When wurtzite ZnO with Se on 8.33% of the anion sites (stress-free, Zn48O44Se4 cell, uniform polarization reversal through the layered hexagonal structure) is calculated with DFT (r2SCAN) (remark: the same calculation in r2SCAN+rVV10 missed its lab check; real films switch at far lower fields), the intrinsic coercive field for forward switching, from the steepest slope of the energy path is 24.8 MV/cm and the ideal coercive field from the steepest point of the switching energy profile, backward is 24.8 MV/cm.
We ran DFT-LDA on polar orthorhombic (Pca21) Hf0.5Zr0.5O2 with Al on 6.25% of the cation sites and Ta on 6.25% of the cation sites ((001) film at -2% biaxial strain, one quasi-random Hf14Zr14Al2Ta2O64 cell, uniform polarization reversal through the tetragonal structure) (remark: the same calculation in r2SCAN+rVV10 missed its lab check; the tetragonal structure is distorted; real films switch at far lower fields) and found that its intrinsic coercive field for forward switching, from the steepest slope of the energy path is 14.2 MV/cm and its ideal coercive field from the steepest point of the switching energy profile, backward is 17.3 MV/cm.
We ran r2SCAN+rVV10 on silicon-doped wurtzite Al0.75Sc0.25N (6.25% of the cation sites) with 2.08% compensating cation vacancies ((0001) film, -3% biaxial strain, Al32Sc12Si3N48 SQS cell, homogeneous polarization switching via the h-BN-like structure) (remark: this method missed its lab check; real films switch at far lower fields) and found that its intrinsic coercive field for forward switching, from the steepest slope of the energy path is 39.5 MV/cm and its ideal coercive field from the steepest point of the switching energy profile, backward is 40.1 MV/cm.
We ran DFT-LDA on the polar orthorhombic Pca21 phase of Hf0.5Zr0.5O2 codoped with nitrogen on 3.12% and fluorine on 3.12% of the anion sites (fully relaxed, one Hf16Zr16O60N2F2 SQS, uniform shift-across (SA) switching path through Pbcm, O passing through the cation planes) (remark: the same calculation in r2SCAN+rVV10 missed its lab check; real films switch at far lower fields) and found that its intrinsic coercive field for forward switching, from the steepest slope of the energy path is 18.8 MV/cm and its ideal coercive field from the steepest point of the switching energy profile, backward is 18.7 MV/cm.
We ran DFT-LDA on HfO2 (Pca2₁) doped with Ce at 12.5% of the cation sublattice ((001) film, 0% biaxial strain, Hf28Ce4O64 SQS cell, homogeneous polarization switching via Pbcm with O crossing the cation planes) (remark: the same calculation in r2SCAN+rVV10 missed its lab check; real films switch at far lower fields) and found that its intrinsic coercive field for forward switching, from the steepest slope of the energy path is 17.1 MV/cm and its ideal coercive field from the steepest point of the switching energy profile, backward is 17.3 MV/cm.
When wurtzite-structure AlN containing 4.17 at.% gallium and 4.17 at.% lutetium relative to total cations (stress-free, single Al44Ga2Lu2N48 special quasirandom structure, collective polarization reversal through the hexagonal-BN-like intermediate) is calculated with r2SCAN+rVV10 (remark: this method missed its lab check; real films switch at far lower fields), the intrinsic coercive field for forward switching, from the steepest slope of the energy path is 31.0 MV/cm and the ideal coercive field from the steepest point of the switching energy profile, backward is 30.9 MV/cm.
When Ge,Ti-codoped polar orthorhombic Hf0.5Zr0.5O2 (Pca2₁) with 3.12% Ge and 3.12% Ti on the cation sites (fully relaxed, one Hf15Zr15GeTiO64 SQS, uniform shift-across (SA) switching path through Pbcm, O passing through the cation planes) is calculated with DFT (PBEsol) (remark: the same calculation in r2SCAN+rVV10 missed its lab check; real films switch at far lower fields), the intrinsic coercive field for forward switching, from the steepest slope of the energy path is 16.0 MV/cm and the ideal coercive field from the steepest point of the switching energy profile, backward is 15.6 MV/cm.
We ran DFT-LDA on silicon-doped wurtzite ZnO (4.17% of the cation sites) with 4.17% compensating cation vacancies (stress-free, single Zn44Si2O48 special quasirandom structure, collective polarization reversal through the hexagonal-BN-like intermediate) (remark: the same calculation in r2SCAN+rVV10 missed its lab check; real films switch at far lower fields) and found that its intrinsic coercive field for forward switching, from the steepest slope of the energy path is 19.2 MV/cm and its ideal coercive field from the steepest point of the switching energy profile, backward is 19.1 MV/cm.
We ran DFT (PBEsol) on polar orthorhombic (Pca21) HfO2 with Sn on 6.25% of the cation sites ((111) film at +2% biaxial strain, one quasi-random Hf30Sn2O64 cell, uniform polarization reversal through the tetragonal structure) (remark: the same calculation in r2SCAN+rVV10 missed its lab check; the tetragonal structure is distorted; real films switch at far lower fields) and found that its intrinsic coercive field for forward switching, from the steepest slope of the energy path is 12.6 MV/cm and its ideal coercive field from the steepest point of the switching energy profile, backward is 17.6 MV/cm.
When Tb-doped polar orthorhombic HfO2 (Pca2₁) with Tb on 12.5% of cation sites and charge-compensating vacancies on 3.12% of O sites (fully relaxed, one Hf28Tb4O62 SQS, uniform shift-across (SA) switching path through Pbcm, O passing through the cation planes) is calculated with DFT (r2SCAN) (remark: the same calculation in r2SCAN+rVV10 missed its lab check; real films switch at far lower fields), the intrinsic coercive field for forward switching, from the steepest slope of the energy path is 23.1 MV/cm and the ideal coercive field from the steepest point of the switching energy profile, backward is 30.9 MV/cm.
When polar orthorhombic (Pca21) Hf0.5Zr0.5O2 with Y on 3.12% of the cation sites and P on 3.12% of the cation sites (stress-free, one quasi-random Hf15Zr15YPO64 cell, uniform polarization reversal with oxygen crossing the cation planes, through Pbcm) is calculated with DFT (PBEsol) (remark: the same calculation in r2SCAN+rVV10 missed its lab check; real films switch at far lower fields), the intrinsic coercive field for forward switching, from the steepest slope of the energy path is 32.5 MV/cm and the ideal coercive field from the steepest point of the switching energy profile, backward is 35.5 MV/cm.
We ran DFT (r2SCAN) on wurtzite-structure ZnO containing 25 at.% lithium and 25 at.% indium relative to total cations (stress-free, single Zn24Li12In12O48 special quasirandom structure, collective polarization reversal through the hexagonal-BN-like intermediate) (remark: the same calculation in r2SCAN+rVV10 missed its lab check; real films switch at far lower fields) and found that its intrinsic coercive field for forward switching, from the steepest slope of the energy path is 6.4 MV/cm and its ideal coercive field from the steepest point of the switching energy profile, backward is 7.1 MV/cm.
We ran DFT (r2SCAN) on La-doped polar orthorhombic HfO2 (Pca2₁) with La on 6.25% of cation sites and charge-compensating vacancies on 1.56% of O sites (ε = +1% (biaxial), (111) film, Hf30La2O63 SQS supercell, uniform P reversal, spacer and polar layers trading places) (remark: the same calculation in r2SCAN+rVV10 missed its lab check; real films switch at far lower fields) and found that its intrinsic coercive field for forward switching, from the steepest slope of the energy path is 11.8 MV/cm and its ideal coercive field from the steepest point of the switching energy profile, backward is 10.3 MV/cm.
We ran r2SCAN+rVV10 on Be-doped polar orthorhombic ZrO2 (Pca2₁) with Be on 3.12% of cation sites and charge-compensating vacancies on 1.56% of O sites ((001) film, +2% biaxial strain, Zr31BeO63 SQS cell, homogeneous polarization switching via Pbcm with O crossing the cation planes) (remark: this method missed its lab check; real films switch at far lower fields) and found that its intrinsic coercive field for forward switching, from the steepest slope of the energy path is 21.2 MV/cm and its ideal coercive field from the steepest point of the switching energy profile, backward is 12.2 MV/cm.
We ran DFT-LDA on Eu-doped polar orthorhombic Hf0.5Zr0.5O2 (Pca2₁) with Eu on 6.25% of cation sites and charge-compensating vacancies on 1.56% of O sites (unstressed, a single quasi-random Hf15Zr15Eu2O63 supercell, uniform P reversal in which polar and spacer layers trade places) (remark: the same calculation in r2SCAN+rVV10 missed its lab check; real films switch at far lower fields) and found that its intrinsic coercive field for forward switching, from the steepest slope of the energy path is 9.8 MV/cm and its ideal coercive field from the steepest point of the switching energy profile, backward is 6.7 MV/cm.